First-principles data

With r2SCAN, we obtain for HfKF5 (space group Pnma) a formation energy with respect to competing phases of 11 meV/atom. Calculations on HfCdRbF7 (space group Cmcm) with r2SCAN yield a mass per unit volume of 5.28 g/cm3, a formation energy with respect to competing phases of -4 meV/atom and an atomisation energy per atom of 4.89 eV per atom. With r2SCAN, we obtain for AcLaO2Te (space group Cmcm) a CBM effective mass of 0.64 m_e. With r2SCAN+rVV10, we obtain for indium selenide bromide (InSeBr) (space group P3m1) a heat of formation of -0.79 eV per atom. With r2SCAN, we obtain for Zr2AlB2 (space group P-6m2) a mass per unit volume of 5.28 g/cm3, a formation energy with respect to competing phases of 81 meV/atom, an atomisation energy per atom of 6.23 eV per atom and an electronic DOS g(EF) of 0.30 per eV per atom. With r2SCAN, we obtain for aluminium tantalate (AlTaO4) (space group I41md) a max. k_t² of 1.3 %, a d33,max of 2.5 pC/N, a largest e33 over all crystal orientations of 1.05 C/m², a maximum effective transverse piezoelectric coefficient e31,f of 0.41 C/m², a g33,max of 15.1 mV m/N and a max. harvester FoM e31,f²/ε of 0.7 GPa. Calculations on Sr4NaB3N6 (space group Im-3m) with HSE06 yield a theoretical VBM–CBM gap of 3.11 eV. Calculations on SnIrKH6 (space group R3m) with G0W0 with spin-orbit coupling yield a theoretical VBM–CBM gap of 3.01 eV.